compound; symmetry; method; bulk modulus [GPa]; experiment
Sr₆Mn₂Fe₂O₁₃; P4/mmm, tetragonal; r2SCAN meta-GGA; 136; -
NaGaSiO4; R3; r2SCAN meta-GGA; 72; -
cinnabar (HgS); P3121; r2SCAN+rVV10; 25; bulk modulus = 19.4 GPa (α (cinnabar), 298 K)
TiMo₂Au; P4₂/mmc, tetragonal; r2SCAN meta-GGA; 218; -
SrScZr₂N₄; R3̄m, rhombohedral; r2SCAN meta-GGA; 195; -
BaTeI; Immm, orthorhombic; r2SCAN+rVV10; 21; -
Be₃WN₄; I4̄2m, tetragonal; r2SCAN meta-GGA; 191; -
Ca5V2O10; P21/c; r2SCAN+U; 68; -
NaSiTe₂; P4̄2₁c, tetragonal; GGA-PBEsol; 10; -
La₂SiO₄Te; Pbcm, orthorhombic; r2SCAN+rVV10; 113; -
NaCa₆MnW₈O₃₂; P1, triclinic; r2SCAN+U+rVV10; 82; -
Sc₂Ti₆C₇; C2/m, monoclinic; r2SCAN meta-GGA; 194; -
Zr2Os3Ga; P63/mmc; DFT-LDA; 252; -
KCuHfS₃; Cmcm, orthorhombic; r2SCAN+rVV10; 49; -
rock-salt erbium antimonide; -; r2SCAN meta-GGA; 67; -
GdGaAl34N36; P3m1; r2SCAN meta-GGA; 205; -
CaY₂O₂; I4/mmm, tetragonal; r2SCAN+rVV10; 44; -
YPtSb; F-43m; r2SCAN meta-GGA; 108; -
LaPd₃Au₂; P6/mmm, hexagonal; r2SCAN meta-GGA; 134; -
Cu₂Te (copper(I) telluride); C2/m, monoclinic; r2SCAN meta-GGA; 28; -
LiBaTeF; P4/nmm, tetragonal; r2SCAN+rVV10; 40; -
ZrCoP; P6̄2m, hexagonal; r2SCAN meta-GGA; 190; -
Al₃Si₃₃BC₃₆; Cm, monoclinic; r2SCAN meta-GGA; 222; -
Se₂S₇; P3₁21, trigonal; r2SCAN+rVV10; 11; -
NaAu3TiTe4; P-43m; r2SCAN+rVV10; 43; -
LiCuAl₂; Fm3̄m, cubic; r2SCAN meta-GGA; 89; -
Y3Ge5Br; Pmmn; r2SCAN+rVV10; 66; -
Yb₃SiO; Pnma, orthorhombic; r2SCAN+rVV10; 76; -
Cu₃CdO₄; Pm3̄n, cubic; r2SCAN+U; 177; -
Mg₂₃ZnSb₄As₄N₈; P4/mmm, tetragonal; r2SCAN meta-GGA; 90; -
LiBaPt; P4/nmm, tetragonal; r2SCAN+rVV10; 40; -
Sc₂C₃; I4/mmm, tetragonal; r2SCAN meta-GGA; 139; -